Sc2GeSiO7 in Cm was studied in MACE-MPA-0 (machine-learned potential) (remark: without LO-TO splitting), where its highest optical phonon frequency at Γ equals 1013 cm⁻¹.

Within DFT-r2SCAN, Ge3STe2 in No. 139 is found to have a cell volume per atom of 24.4 Å³/atom.

Al4W9Ti3 in No. 5 was studied in MACE-MPA-0 (machine-learned potential), where its cell volume per atom equals 15.6 Å³/atom.

MgAl4GeN6 in Cm was studied in PBE0@PBE, where its calculated minimum direct energy gap equals 5.292 eV.

AlGaIn2SbAs3 in No. 25 (under uniaxial strain of -2% in the [010] direction) was studied in PET-OMAD-S (machine-learned potential), where its E_strained − E_unstrained equals 2.420 meV atom⁻¹ and its σ_uniaxial (tensile > 0) equals -1.450 GPa.

Ge was studied in GFN1-xTB (tight binding), where its polycrystalline shear modulus in the Voigt-Reuss-Hill approximation equals 33.93 GPa, its Young's modulus (Voigt–Reuss–Hill average) equals 87.53 GPa, its C11 equals 105.2 GPa, its C12 equals 51.60 GPa, its C44 equals 39.72 GPa and its ν (Hill average) equals 0.290. When it is measured, the shear modulus is 55 GPa (polycrystal, 298 K), the Young's modulus is 138 GPa, the C11 is 129.2 GPa (single crystal, 293 K, ultrasonic), the C12 is 48.3 GPa (single crystal, 298 K), the C44 is 68.3 GPa (diamond, 298 K, ultrasound) and the Poisson's ratio is 0.26 (296 K).

In2SeS in No. 164 ((0001)-plane biaxial strain: -4.5%) was studied in PBE+D3(BJ), where its minimum optical phonon frequency ω_min at the Γ point (imaginary modes negative) equals 15.43 cm⁻¹.

SnHgSeTe in Pmm2 (+3% uniaxial strain along [010]) was studied in PBE+D3(BJ), where its cell volume per atom equals 27.9 Å³/atom.

Within PET-OMat-S (machine-learned potential), Nb3Ta2CN4 in No. 38 (remark: without LO-TO splitting) is found to have a highest optical phonon frequency at Γ of 640 cm⁻¹.

Within DFT-PBE, AlTa3C2 in No. 194 (under uniaxial strain of -1% in the [1-100] direction) is found to have an average transverse strain of 0.229 %.

ScBiFe2O6 in R3 was studied in DFT-r2SCAN (remark: doubtful), where its directional harmonic mean hole mass ⟨1/mh*⟩⁻¹ equals 1.501 m₀.

3C-SiC in No. 216 was studied in GFN1-xTB (tight binding), where its directional harmonic mean hole mass ⟨1/mh*⟩⁻¹ equals 0.725 m₀. In experiments on it, the hole mass is 0.45 m_e (3C).

A sheet of BiCl3 (-0.8% uniaxial strain in its plane, at right angles to a shortest lattice vector) was studied in DFT (LDA), where its calculated bandgap equals 3.31 eV.

anti-La2O3-type Mg3Sb2 was studied in PBEsol+D3(BJ), where its minimum optical phonon frequency ω_min at the Γ point (imaginary modes negative) equals 81.07 cm⁻¹.

ReMoTe4 in No. 187 (under 6 GPa) was studied in rVV10, where its ΔV/V equals -11.12 %.

MoVTaSi6 in No. 3 was studied in DFT-r2SCAN, where its density of electronic states g(E) within roughly 0.2 eV on either side of the Fermi level equals 0.370 states/eV per atom.

Zn4SeS3 in P-43m was studied in DFT-PBEsol, where its ρ_calc equals 4.532 g cm⁻³, its average nearest-neighbor distance equals 2.341 angstrom, its a-axis lattice constant equals 5.429 angstrom and its average Zn-site bond length (4 nearest neighbors) equals 2.351 angstrom.

Within PET-MAD-S 1.6+D3(BJ) (machine-learned potential), Al4Se3S in P3m1 is found to have a heat of formation of -0.86 eV per atom.

A sheet of PbS (on the lattice of SnS) was studied in DFT-PBE, where its ionization potential equals 4.24 eV.

Within DFT-PBEsol, K2SbBiO6 in P4/mmm (at 4 GPa) is found to have an a-axis lattice constant of 4.061 angstrom, a length of lattice vector c of 8.132 angstrom, a ρ_calc of 6.252 g cm⁻³, an average nearest-neighbor distance of 2.168 angstrom and an average Sb-site bond length (6 nearest neighbors) of 2.003 angstrom.

SrMgSe2 in P4/mmm was studied in PBE0@PBE, where its calculated bandgap equals 2.38 eV.

ZnMgO2 in No. 6 ((001)-plane biaxial strain: +0.5%) was studied in DFT-PBE, where its a-axis lattice constant equals 5.285 angstrom, its cell length b equals 3.055 angstrom, its length of lattice vector c equals 7.405 angstrom, its ρ_calc equals 5.069 g cm⁻³, its average nearest-neighbor distance equals 2.135 angstrom and its smallest first-neighbour distance of oxygen equals 2.115 angstrom.

Within DFT-PBE, HfZrO4 in No. 119 (+3% biaxial strain parallel to (001), zero out-of-plane strain) is found to have a calculated bandgap of 3.83 eV.

Within DFT-PBEsol, NbLuO4 in No. 115 (under 8 GPa) is found to have a calculated bandgap of 1.28 eV.